Computed values

Task: estimate the TM result for neutral C in an interstitial position (Cᵢ) in Zr-Pt-In compound ZrPtIn₅ (space group P4/mmm, No. 123) (28-atom cell, from the pure elements) (remark: doubtful: it includes the strain energy of another functional's geometry).
Answer: formation energy E_f 2.82 eV

Task: estimate the PBEsol result for a neutral Te-on-Os antisite (Te_Os) in ruthenium osmium telluride (RuOsTe₄) (space group P2/m, No. 10) (24-atom cell, from the pure elements).
Answer: formation energy E_f 3.81 eV

Task: estimate the WC result for a neutral Sn-on-Si antisite (Sn_Si) in GeSiSn (space group P3̄m1, No. 164) (24-atom cell, from the pure elements) (remark: doubtful: it includes the strain energy of another functional's geometry).
Answer: formation energy E_f 0.07 eV

Q: What does PBEsol give for a neutral Nb-on-Ti antisite (Nb_Ti) (site 2 of 2) in niobium tungsten titanium oxide (NbWTi₂O₈) (space group Cmm2, No. 35) (24-atom cell, from the pure elements)?
A: The formation energy E_f is 1.39 eV.

Q: What does PET-OMat-S (machine-learned potential) give for a neutral Se-on-S antisite (Se_S) (site 1 of 2) in Cd₃S₄Se₂Zn₃ (space group P1, No. 1) (36-atom cell, from the pure elements)?
A: The formation energy E_f is 0.15 eV.

Task: estimate the PBEsol+D3(BJ) result for a neutral Sb-on-As antisite (Sb_As) in AsGa₄P₂Sb (space group Pm, No. 6) (32-atom cell, from the pure elements).
Answer: formation energy E_f 0.55 eV

Q: What does r²SCAN+SOC give for a neutral F vacancy (V_F) (next to 1 Ag) in strontium silver bismuth fluoride (SrAg₂BiF₈) (space group P1̄, No. 2) (36-atom cell, from the pure elements) (remark: doubtful: it includes the strain energy of another functional's geometry)?
A: The formation energy E_f is 1.82 eV.

Task: estimate the MACE-MPA-0 (machine-learned potential) result for a neutral Ag interstitial (Agᵢ) in Ba-Ag-Sn compound Ba₅Ag₂Sn (space group Fmmm, No. 69) (32-atom cell, from the pure elements).
Answer: formation energy E_f 0.35 eV

Q: What does r²SCAN+D3(BJ)-ATM+SOC give for a neutral Ca vacancy in CaAu (space group Cmcm) (24-atom cell, Au-rich) (remark: doubtful: it includes the strain energy of another functional's geometry)?
A: The formation energy E_f is 0.98 eV.

Task: estimate the HSE06 result for a neutral Sr vacancy in SrRuCoAs2 (space group I-4m2) (25-atom cell, from the pure elements) (remark: doubtful: it includes the strain energy of another functional's geometry).
Answer: formation energy E_f 2.55 eV

Q: What does PBEsol give for a neutral In-on-Rh antisite (In_Rh) in Rh-In compound RhIn₄ (space group P2/m, No. 10) (30-atom cell, In-rich)?
A: The formation energy E_f is 0.86 eV.

Task: estimate the PBEsol result for a neutral I interstitial (Iᵢ) in CsGeIO₆ (space group P312, No. 149) (27-atom cell, from the pure elements).
Answer: formation energy E_f 1.80 eV

Task: estimate the r²SCAN result for a neutral N vacancy (V_N) (next to 3 Al and 3 Sc) in scandium indium aluminum nitride (Sc₃InAl₂N₆) (space group C2/m, No. 12) (36-atom cell, from the pure elements).
Answer: formation energy E_f 4.48 eV

Task: estimate the TM result for a neutral P vacancy (site 1 of 5) in Ga4Al6P5Sb5 (space group P1) (40-atom cell, from the pure elements) (remark: doubtful: it includes the strain energy of another functional's geometry).
Answer: formation energy E_f 3.48 eV

Q: What does PBEsol give for a neutral Al interstitial (Alᵢ) in AlAsCaO (space group P6₃mc, No. 186) (32-atom cell, from the pure elements)?
A: The formation energy E_f is 4.32 eV.

Task: estimate the PBEsol result for a neutral S vacancy (V_S) (site 3 of 3) in MgS₃TeZn₃ (space group Pm, No. 6) (32-atom cell, from the pure elements).
Answer: formation energy E_f 3.60 eV

Task: estimate the HSE06 result for a neutral Al vacancy (V_Al) (site 3 of 3) in ordered Ga₀.₅Al₀.₅As (space group Pm, No. 6) (48-atom cell, from the pure elements) (remark: doubtful: it includes the strain energy of another functional's geometry).
Answer: formation energy E_f 5.06 eV

Task: estimate the r²SCAN+rVV10 result for neutral O in an interstitial position (Oᵢ) in Ba-Ni-Au compound BaNi₄Au₈ (space group I4/mmm, No. 139) (26-atom cell, from the pure elements) (remark: doubtful: it includes the strain energy of another functional's geometry).
Answer: formation energy E_f -0.26 eV

Q: What does HSE06 give for a neutral O interstitial (Oᵢ) in gadolinium nickel oxide (GdNi₂O₄) (space group I4₁/a, No. 88) (28-atom cell, from the pure elements) (remark: doubtful: it includes the strain energy of another functional's geometry)?
A: The formation energy E_f is 2.30 eV.

Task: estimate the PBEsol result for a neutral Ba interstitial in Ba2Ag3ZnAl4 (space group P-4m2) (30-atom cell, from the pure elements).
Answer: formation energy E_f 2.08 eV

Q: What does PBEsol give for a neutral O vacancy (V_O) in yttrium gallium oxide (Y₄Ga₂O) (space group I4/mmm, No. 139) (35-atom cell, from the pure elements)?
A: The formation energy E_f is 6.22 eV.

Task: estimate the HSE06 result for a neutral O vacancy (V_O) in scandium gallium oxide (Sc₆Ga₂O) (space group Fm3̄m, No. 225) (36-atom cell, from the pure elements) (remark: doubtful: it includes the strain energy of another functional's geometry).
Answer: formation energy E_f 6.15 eV

Q: What does PBEsol give for a neutral Cd interstitial (Cdᵢ) in Cd₆S₅Se (space group Pmmm, No. 47) (24-atom cell, from the pure elements)?
A: The formation energy E_f is 2.02 eV.

Q: What does r²SCAN+rVV10+SOC give for neutral C in an interstitial position (Cᵢ) in strontium silver silicide (SrAgSi) (space group P6₃/mmc, No. 194) (24-atom cell, from the pure elements) (remark: doubtful: it includes the strain energy of another functional's geometry)?
A: The formation energy E_f is 2.15 eV.

Q: What does r²SCAN give for a neutral Pt vacancy (next to 2 Mo, 6 Ni and 4 Pt) in MoPt6Ni5 (space group Cmmm) (36-atom cell, from the pure elements)?
A: The formation energy E_f is 1.62 eV.

Task: estimate the rVV10 result for a neutral Mg vacancy (V_Mg) in Mg-Y-Ni compound MgYNi₄ (space group F4̄3m, No. 216) (24-atom cell, from the pure elements).
Answer: formation energy E_f 1.34 eV

Q: What does PET-OMat-S+D3(BJ) (machine-learned potential) give for a neutral Li interstitial in Y2H2BrI3 (space group P3m1) (32-atom cell, from the pure elements)?
A: The formation energy E_f is -0.53 eV.

Task: estimate the PET-OMat-S (machine-learned potential) result for a neutral In interstitial in Rh3In4 (space group R-3m) (28-atom cell, Rh-rich).
Answer: formation energy E_f 1.88 eV

Q: What does r²SCAN+rVV10 give for a neutral As vacancy (V_As) (site 2 of 2) in calcium scandium hafnium arsenide (Ca₃Sc₂HfAs₆) (space group C2/m, No. 12) (36-atom cell, from the pure elements) (remark: doubtful: it includes the strain energy of another functional's geometry)?
A: The formation energy E_f is 1.28 eV.

Q: What does r²SCAN give for a neutral Mo vacancy (V_Mo) in Mo-Ru compound Mo₃Ru (space group Pm3̄n, No. 223) (32-atom cell, Ru-rich)?
A: The formation energy E_f is 2.50 eV.

Q: What does r²SCAN+SOC give for a neutral W vacancy (Vac_W) (6-fold site) in V-W compound V₈W₅ (space group R3̄m, No. 166) (52-atom cell, V-rich) (remark: doubtful: it includes the strain energy of another functional's geometry)?
A: The formation energy E_f is 2.17 eV.

Task: estimate the r²SCAN+rVV10 result for neutral H in an interstitial position (Hᵢ) in Ge₃Se₂Sn₃Te₄ (space group P1, No. 1) (24-atom cell, from the pure elements).
Answer: formation energy E_f 1.16 eV